β-CuNa<sub>2</sub>O<sub>7</sub>P<sub>2</sub>
functional: r2SCAN+U
E<sub>f</sub>: -2.26 eV/atom

GdCoGa5 (P4/mmm), (001) surface
functional: DFT (r2SCAN)
specific surface energy: 1.12 J/m2

Ti3Mn (Fm-3m), double counting: fixed, bands: pbesol, kelvin: 600
functional: PBEsol+DMFT at 600 K with a fixed double counting
magnetic-ion contribution to the states at the poorer edge of the DMFT gap (0 if there is no gap or a wide band sets it): 0.00 %

FeLaO<sub>4</sub>Sr (#107)
functional: r2SCAN+U
volume per atom: 13.6 Å3/atom

Co<sub>13</sub>Fe<sub>2</sub> (-113) surface (#2)
functional: DFT (r2SCAN)
specific surface energy: 2.43 J/m2

Ta2Be (I4/mcm)
functional: DFT (r2SCAN)
E<sub>f</sub>: -0.19 eV/atom

CrIn<sub>3</sub>O<sub>6</sub> (#148)
functional: DFT (r2SCAN)
calculated density: 6.69 g cm⁻³
ΔE vs. competing phases: 17 meV/atom
crystal binding energy relative to isolated atoms: 4.75 eV/atom

zinc-blende CdSe
functional: hybrid DFT (HSE06)
calculated bandgap energy: 1.52 eV
measured: band gap 1.7 eV (zincblende, 300 K)

Zn5SeS4 (I-4m2)
functional: DFT (r2SCAN)
shear elastic modulus: 34 GPa
E: 90 GPa

MgMo<sub>2</sub>O<sub>4</sub> (#227), start: r²SCAN
functional: spin-polarised G0W0 from r2SCAN (with PBEsol+U's spin-orbit coupling added)
spin–orbit-corrected G₀W₀(r²SCAN) bandgap: 2.29 eV
CBM spin splitting (G0W0+SOC, r²SCAN starting point): 0.00 eV
position of the lowest empty d state relative to the CBM from r²SCAN-based G₀W₀ with spin-orbit coupling: 0.00 eV

AuInTe<sub>2</sub> (110) surface (#122)
functional: r2SCAN+rVV10
specific surface energy: 0.32 J/m2

Bi<sub>2</sub>Cs<sub>2</sub>Pd (010) surface (#63)
functional: DFT (r2SCAN)
specific surface energy: 0.16 J/m2

SeTa (#166)
functional: r2SCAN+rVV10
volume per atom: 21.0 Å3/atom

CaFe<sub>2</sub>NaO<sub>12</sub>Si<sub>4</sub> (#1)
functional: r2SCAN+U
bulk elastic modulus: 117 GPa

Na4Mn2O5 (Fddd)
functional: DFT (r2SCAN)
calculated density: 3.61 g cm⁻³
ΔE vs. competing phases: -29 meV/atom
crystal binding energy relative to isolated atoms: 4.18 eV/atom

Fe<sub>5</sub>Pt<sub>3</sub> (111) surface (#65)
functional: DFT (r2SCAN)
specific surface energy: 2.08 J/m2